{"formula": "Hf5TiN6 (hafnium titanium nitride)", "sg": "No. 155", "case": "neutral B_i center, 48-atom supercell", "xc": "rev-vdW-DF2", "density of states N(E) averaged over approximately EF ± 0.4 eV [states/eV per atom]": 0.281}
{"formula": "HfMoSi4", "sg": "P4/mmm", "case": "neutral Si vacancy (14-fold site), 24-atom cell", "xc": "BEEF-vdW", "density of states N(E) averaged over approximately EF ± 0.4 eV [states/eV per atom]": 0.444}
{"formula": "La2AsSe", "sg": "No. 123", "xc": "DFT (LDA)", "density of states N(E) averaged over approximately EF ± 0.4 eV [states/eV per atom]": 0.346}
{"formula": "Nb3MoN4 (niobium molybdenum nitride)", "sg": "No. 187", "case": "neutral Vac_N center (next to 3 Mo and 3 Nb), 32-atom supercell", "xc": "hybrid DFT (HSE06)", "density of states N(E) averaged over approximately EF ± 0.4 eV [states/eV per atom]": 0.238}
{"formula": "Mg3Y3PdCuGa", "sg": "No. 143", "case": "neutral N_i center, 27-atom supercell", "xc": "hybrid DFT (HSE06)", "density of states N(E) averaged over approximately EF ± 0.4 eV [states/eV per atom]": 0.550}
{"formula": "Ge2Se3", "sg": "No. 166", "xc": "rVV10", "density of states N(E) averaged over approximately EF ± 0.4 eV [states/eV per atom]": 0.519}
{"formula": "CaLa2SnN (calcium lanthanum tin nitride)", "sg": "No. 10", "case": "C_N center, site fraction 1/6", "xc": "DFT (LDA)", "density of states N(E) averaged over approximately EF ± 0.4 eV [states/eV per atom]": 0.455}
{"formula": "Sr2PtAuN", "sg": "P4/mmm", "case": "neutral Sr vacancy, 30-atom cell", "xc": "DFT (r2SCAN)", "density of states N(E) averaged over approximately EF ± 0.4 eV [states/eV per atom]": 0.401}
{"formula": "Au4ZnGe (gold zinc germanide)", "sg": "No. 70", "xc": "DFT (r2SCAN)", "density of states N(E) averaged over approximately EF ± 0.4 eV [states/eV per atom]": 0.343}
{"formula": "intermetallic Sc2AuAl3", "sg": "No. 166", "xc": "TASK", "density of states N(E) averaged over approximately EF ± 0.4 eV [states/eV per atom]": 0.592}
{"formula": "Hf4SnSe9Te", "sg": "No. 8", "xc": "rVV10", "density of states N(E) averaged over approximately EF ± 0.4 eV [states/eV per atom]": 0.199}
{"formula": "intermetallic Ca2PtAu", "sg": "No. 38", "case": "neutral Vac_Ca center (next to 3 Au and 4 Pt), 24-atom supercell", "xc": "hybrid DFT (HSE06)", "density of states N(E) averaged over approximately EF ± 0.4 eV [states/eV per atom]": 0.289}
{"formula": "Nb2GaC MAX phase", "sg": "P63/mmc", "case": "Au substituting for Nb, 25% Au", "xc": "rSCAN", "density of states N(E) averaged over approximately EF ± 0.4 eV [states/eV per atom]": 0.426}
{"formula": "intermetallic Cr2Rh", "sg": "No. 227", "case": "Cr-site vanadium, site fraction 1/16", "xc": "BLYP", "density of states N(E) averaged over approximately EF ± 0.4 eV [states/eV per atom]": 0.894}
{"formula": "intermetallic Ir2RhGa6", "sg": "No. 164", "xc": "DFT (r2SCAN)", "density of states N(E) averaged over approximately EF ± 0.4 eV [states/eV per atom]": 0.402}
{"formula": "delafossite PdCoO2", "case": "C_O center, site fraction 1/14", "xc": "DFT (r2SCAN)", "density of states N(E) averaged over approximately EF ± 0.4 eV [states/eV per atom]": 0.258, "spin polarisation in the vicinity of the Fermi level [%]": -21.69, "total spin magnetic moment of the cell [μ_B]": 1.571, "highest spin moment of any atom [μ_B]": 0.398}
{"formula": "Pd7Cu5", "sg": "C2/m", "xc": "DFT (r2SCAN)", "density of states N(E) averaged over approximately EF ± 0.4 eV [states/eV per atom]": 0.983}
{"formula": "intermetallic Fe3Co4", "sg": "No. 166", "xc": "TM", "density of states N(E) averaged over approximately EF ± 0.4 eV [states/eV per atom]": 0.637, "spin polarisation in the vicinity of the Fermi level [%]": -49.17, "highest spin moment of any atom [μ_B]": 2.753}
{"formula": "intermetallic Rh3Al", "sg": "No. 139", "case": "Ge_Al center, site fraction 1/8", "xc": "DFT (PBEsol)", "density of states N(E) averaged over approximately EF ± 0.4 eV [states/eV per atom]": 0.881}
{"formula": "rutile vanadium(IV) oxide", "sg": "No. 136", "case": "Mo_V center, site fraction 1/8", "xc": "r2SCAN+rVV10", "density of states N(E) averaged over approximately EF ± 0.4 eV [states/eV per atom]": 0.377, "spin polarisation in the vicinity of the Fermi level [%]": 96.98, "total spin magnetic moment of the cell [μ_B]": 9, "highest spin moment of any atom [μ_B]": 1.201}
{"formula": "CuMn4GaSe8 (copper manganese gallium selenide)", "sg": "No. 119", "case": "neutral Vac_Se center (next to 1 Ga and 3 Mn), 28-atom supercell", "xc": "optB86b-vdW", "density of states N(E) averaged over approximately EF ± 0.4 eV [states/eV per atom]": 0.534, "spin polarisation in the vicinity of the Fermi level [%]": 35.97, "total spin magnetic moment of the cell [μ_B]": 31.53, "highest spin moment of any atom [μ_B]": 3.802}
{"formula": "Hf3ZrS7Te", "sg": "No. 156", "xc": "r2SCAN-L", "remark": "doubtful", "density of states N(E) averaged over approximately EF ± 0.4 eV [states/eV per atom]": 0.174}
{"formula": "Zr2Mo2SiGe", "sg": "P21/m", "xc": "r2SCAN+SOC", "density of states N(E) averaged over approximately EF ± 0.4 eV [states/eV per atom]": 0.435}
{"formula": "Y5BSe4", "sg": "No. 87", "case": "neutral Se_B center, 40-atom supercell", "xc": "hybrid DFT (HSE06)", "density of states N(E) averaged over approximately EF ± 0.4 eV [states/eV per atom]": 0.312}
{"formula": "TiMnGaC (titanium manganese gallium carbide)", "sg": "No. 187", "case": "neutral Vac_C center, 32-atom supercell", "xc": "HSE12", "density of states N(E) averaged over approximately EF ± 0.4 eV [states/eV per atom]": 0.300, "spin polarisation in the vicinity of the Fermi level [%]": 12.85, "total spin magnetic moment of the cell [μ_B]": 27.12, "highest spin moment of any atom [μ_B]": 3.571}
{"formula": "intermetallic V3WRu2", "sg": "No. 65", "xc": "optPBE-vdW", "density of states N(E) averaged over approximately EF ± 0.4 eV [states/eV per atom]": 1.016}
{"formula": "intermetallic Mo2CoNi", "sg": "No. 139", "case": "neutral Vac_Ni center, 32-atom supercell", "xc": "DFT (PBEsol)", "density of states N(E) averaged over approximately EF ± 0.4 eV [states/eV per atom]": 0.924, "spin polarisation in the vicinity of the Fermi level [%]": 2.08, "total spin magnetic moment of the cell [μ_B]": 2.22, "highest spin moment of any atom [μ_B]": 0.501}
{"formula": "Mo2C", "sg": "P-31m", "case": "Au substituting for Mo, 16.7% Au", "xc": "BEEF-vdW", "density of states N(E) averaged over approximately EF ± 0.4 eV [states/eV per atom]": 0.532}
{"formula": "LaZrGe (lanthanum zirconium germanide)", "sg": "No. 129", "case": "neutral Zr_i center, 24-atom supercell", "xc": "r2SCAN+D3(BJ)+SOC", "density of states N(E) averaged over approximately EF ± 0.4 eV [states/eV per atom]": 0.903}
{"formula": "Sn3Si3CGe5", "sg": "No. 8", "case": "P_Ge center (site 1 of 5), site fraction 1/15", "xc": "DFT (r2SCAN)", "density of states N(E) averaged over approximately EF ± 0.4 eV [states/eV per atom]": 0.141}
{"formula": "Ga3Al3N4As2", "sg": "No. 156", "case": "Pb_Al center (next to 3 N), site fraction 1/9", "xc": "hybrid DFT (HSE06)", "density of states N(E) averaged over approximately EF ± 0.4 eV [states/eV per atom]": 0.066}
{"formula": "Zr5Te4 (zirconium telluride)", "sg": "No. 87", "case": "Mg_Zr center (7-fold site), site fraction 1/15", "xc": "r2SCAN+SOC", "density of states N(E) averaged over approximately EF ± 0.4 eV [states/eV per atom]": 0.633}